Simulation summary

| Compound | Space group | Case | Functional | Result |
|---|---|---|---|---|
| ilmenite CoMnO3 | - | - | PBEsol+DMFT | largest lasting moment of a d shell in the paramagnet 2.955 μB; largest instantaneous moment of a d shell 3.135 μB |
| ZrNbSb | #139 | - | PBEsol+DMFT | largest lasting moment of a d shell in the paramagnet 0.106 μB; largest instantaneous moment of a d shell 1.699 μB; mass enhancement of the quasiparticles 1.051 |
| TaNb3Ni2 | #42 | - | PBEsol+DMFT | largest lasting moment of a d shell in the paramagnet 0.133 μB; largest instantaneous moment of a d shell 1.752 μB; mass enhancement of the quasiparticles 1.135 |
| NbCoGe | #186 | - | PBEsol+DMFT | largest lasting moment of a d shell in the paramagnet 0.063 μB; largest instantaneous moment of a d shell 1.717 μB; mass enhancement of the quasiparticles 1.255 |
| TaV2CN2 | #8 | - | PBEsol+DMFT | largest lasting moment of a d shell in the paramagnet 0.225 μB; largest instantaneous moment of a d shell 1.705 μB; mass enhancement of the quasiparticles 1.235 |
| B31 nickel monosilicide | - | +1% biaxial strain in the (100) plane | PBEsol+DMFT | largest lasting moment of a d shell in the paramagnet 0.003 μB; largest instantaneous moment of a d shell 0.975 μB; mass enhancement of the quasiparticles 1.110 |
| Zr3Ti3Ge2As | #189 | - | PBEsol+DMFT | largest lasting moment of a d shell in the paramagnet 0.073 μB; largest instantaneous moment of a d shell 1.638 μB; mass enhancement of the quasiparticles 1.105 |
| ZnAg2TiS4 | #82 | - | PBEsol+DMFT | largest lasting moment of a d shell in the paramagnet 0.027 μB; largest instantaneous moment of a d shell 1.475 μB |
| LaTi3 | #65 | - | PBEsol+DMFT | largest lasting moment of a d shell in the paramagnet 0.276 μB; largest instantaneous moment of a d shell 1.685 μB; mass enhancement of the quasiparticles 1.254 |
| Ti2Co | #139 | at 2 GPa | PBEsol+DMFT | largest lasting moment of a d shell in the paramagnet 0.322 μB; largest instantaneous moment of a d shell 1.650 μB; mass enhancement of the quasiparticles 1.421 |
| MnSi4 | #139 | - | PBEsol+DMFT | largest lasting moment of a d shell in the paramagnet 0.652 μB; largest instantaneous moment of a d shell 1.886 μB; mass enhancement of the quasiparticles 1.661 |
| CoFBr | #11 | - | PBEsol+DMFT | largest lasting moment of a d shell in the paramagnet 2.914 μB; largest instantaneous moment of a d shell 2.929 μB |
| MoIr | #123 | - | PBEsol+DMFT | largest lasting moment of a d shell in the paramagnet 0.057 μB; largest instantaneous moment of a d shell 1.753 μB; mass enhancement of the quasiparticles 1.071 |
| Pt2Mo-type MoNi2 | - | - | PBEsol+DMFT | largest lasting moment of a d shell in the paramagnet 0.074 μB; largest instantaneous moment of a d shell 1.776 μB; mass enhancement of the quasiparticles 1.300 |
| Hf2Nb2Ga | #139 | - | PBEsol+DMFT | largest lasting moment of a d shell in the paramagnet 0.118 μB; largest instantaneous moment of a d shell 1.734 μB; mass enhancement of the quasiparticles 1.055 |
| V2Se5 | #15 | - | PBEsol+DMFT | largest lasting moment of a d shell in the paramagnet 1.069 μB; largest instantaneous moment of a d shell 2.091 μB; mass enhancement of the quasiparticles 2.217 |